formula, case, method, remark, result
"Ge(100)-(2×1), with one Cl on each dimer atom", "recoil ejection of Ge from the surface, kick along the outward normal to the Ge atom, which has 4 Ge-Ge bonds to the surface and lies 3.28 Å below the highest atom, 1.28 nm² cell at 0 K", PBEsol on r²SCAN geometries, the same calculation in r2SCAN missed its lab check on differences between elements' cohesive energies, energy to remove a neutral Ge atom to infinity without relaxation 7.18 eV
α-cristobalite SiO2(101) with 4.9 F per nm², "recoil ejection of F from the surface, kick 50° from the outward normal at a random open azimuth to the F atom, which has 1 F-Si bond to the surface and is outermost, 1.63 nm² cell at 0 K", HSE06 on r²SCAN geometries, not checked against measurements, energy to remove a neutral F atom to infinity without relaxation 6.93 eV
initially bare amorphous InGaZnO4 surface with O replaced by 2 F (0.9 per nm²), "recoil ejection of GaF from the surface, kick along the outward normal to the group GaF as a whole with ligands that it shared with its neighbours, which has 3 Ga-O, 1 Ga-F and 1 F-In bonds to the surface and whose Ga lies 1.48 Å below the highest atom, 1.16 nm² cell at 0 K", RPBE on r²SCAN geometries, not checked against measurements; a learned potential made the glass, neutral GaF removal energy at frozen geometry 6.97 eV
surface obtained by adding 5.1 F atoms per nm² to bare Mo(100), "recoil ejection of F from the surface, PKA: outermost F with 2 F–Mo bonds to the surface, direction: outward normal, cell: 0.79 nm², temperature: 0 K", RPBE on r²SCAN geometries, the same calculation in r2SCAN missed its lab check on differences between elements' cohesive energies, energy to remove a neutral F atom to infinity without relaxation 5.24 eV
initially clean α-Al2O3(0001) after substitution of O by 2 Cl (5.1 nm⁻²), "recoil ejection of AlCl from the surface, kick along the outward normal to the group fragment of 1 Al and 1 Cl as a whole with ligands that it shared with its neighbours, which has 2 Al-O, 2 Al-Cl and 1 Cl-Al bonds to the surface and whose Al lies 4.32 Å below the highest atom, 1.37 nm² cell at 0 K", r²SCAN, not checked against measurements, frozen-atom removal energy (to take neutral fragment of 1 Al and 1 Cl far away with every atom frozen) 10.61 eV
fluorinated m-HfO2(-111) slab with F coverage of 18.3 nm⁻², "recoil ejection of O from the surface, primary knock-on atom O, 2.94 Å deeper than the outermost atom, 4 O–Hf bonds to the slab, directed along the normal toward vacuum, 1.31 nm² cell, 0 K", r²SCAN+rVV10 on r²SCAN geometries, not checked against measurements, energy to remove a neutral O atom to infinity without relaxation 9.76 eV
"Si(110) with singly terminated top-layer atoms (4.8 per nm² carrying F instead of H, any others keeping H)", "recoil ejection of F from the surface, T = 0 K, cell area A = 1.25 nm², outward recoil ⊥ surface, F bound to 1 surface Si, height −0.01 Å relative to the topmost atom", RPBE on r²SCAN geometries, the same calculation in r2SCAN missed its lab check on differences between elements' cohesive energies, energy to remove a neutral F atom to infinity without relaxation 5.53 eV
"Si0.5Ge0.5(100) (2×1), H-capped on every dimer atom, with 19.6 nm⁻² of extra O added", "recoil ejection of H from the surface, T = 0 K, cell area A = 1.22 nm², outward recoil ⊥ surface, H bound to 1 surface O, height −0.63 Å relative to the topmost atom", RPBE on r²SCAN geometries, not checked against measurements, energy to remove a neutral H atom to infinity without relaxation 4.83 eV
"β-Si3N4(10-10), initially bare, with 2 N replaced by 3 O at 3.0 per nm²", "recoil ejection of SiO from the surface, Si at z_top − 0.88 Å (z_top = highest atom), SiO kicked as one unit along the outward normal with its shared ligands, bonded to the surface via 2 Si-N, 1 Si-O and 1 O-Si, A = 1.32 nm², T = 0 K", r²SCAN, not checked against measurements, neutral SiO removal energy at frozen geometry 13.86 eV
surface obtained by adding 4.0 O atoms per nm² to bare Ru(0001), "recoil ejection of Ru from the surface, outward normal kick, Ru site with 9 Ru-Ru and 1 Ru-O bonds to the surface, 1.13 Å down from the uppermost atom, 0.76 nm² surface cell at 0 K", r²SCAN, this method missed its lab check on differences between elements' cohesive energies, energy to remove a neutral Ru atom to infinity without relaxation 8.68 eV
clean (111) surface of Cu2O, "recoil ejection of Cu from the surface, T = 0 K, cell area A = 1.24 nm², outward recoil ⊥ surface, Cu bound to 1 surface O, height −1.23 Å relative to the topmost atom", r²SCAN, not checked against measurements, energy to remove a neutral Cu atom to infinity without relaxation 3.72 eV
AlN(0001) at an F coverage of 3/4 relative to the outermost Al atoms, "recoil ejection of AlF2 from the surface, AlF2 kicked as a unit along the outward surface normal, shared ligands included, bound by 3 Al-N and 2 F-Al bonds, Al 1.69 Å below the topmost atom, 1.00 nm² supercell, T = 0 K", RPBE on r²SCAN geometries, not checked against measurements, neutral AlF2 removal energy at frozen geometry 11.71 eV